Calculated properties

According to LDA, ScBN2 (P-3m1) has a mean density of states in a window of roughly ±0.4 eV centred on E_F of 0.278 states/eV per atom.